First-principles data

Within transition-state theory on rev-vdW-DF2//r²SCAN+rVV10, the reaction Al-O-H* + LaCp3 → Al-O-La(C5H5)2* + CpH (next cycle's ligand exchange; following O-H* + AlMe3 → O-AlMe2* + CH4 and then O-AlMe2* + H2O → O-AlMe(OH)* + CH4 and then O-AlMe(OH)* + H2O → O-Al(OH)2* + CH4; the grafted Al is bonded to one O and one OH of the surface) on α-cristobalite SiO2(101) with 4.9 single silanols per nm² (1.63 nm² cell) (remark: r2SCAN+rVV10 missed its lab check on barriers; the products lie above the transition state; the reference surface relaxed to a lower form; the starting fragment isn't quite the equation's) is found to have a log10 of the rate constant (s⁻¹) for reaction from the adsorbed state at 100 °C of 9.1, a log10 of the rate constant (s⁻¹) for reaction from the adsorbed state at 200 °C of 10.0, a log10 of the rate constant (s⁻¹) for reaction from the adsorbed state at 300 °C of 10.5 and a log10 of the rate constant (s⁻¹) for reaction from the adsorbed state at 400 °C of 10.9.
The reaction N-H* + Sb(NMe2)3 → N-Sb(NMe2)2* + HNMe2 (first ligand exchange) on β-Si3N4(0001) surface with 6.0 NH2/nm² and 6.0 NH/nm² (1.50 nm² supercell) was studied in transition-state theory on HSE06-D3(BJ)//r²SCAN+rVV10 (remark: r2SCAN+rVV10 missed its lab check on barriers), where its log10 of the rate constant in s⁻¹ from the adsorbed state at 100 °C equals 0.7, its log10 of the rate constant in s⁻¹ from the adsorbed state at 200 °C equals 3.1, its log10 of the rate constant in s⁻¹ from the adsorbed state at 300 °C equals 4.7 and its log10 of the rate constant in s⁻¹ from the adsorbed state at 400 °C equals 5.8.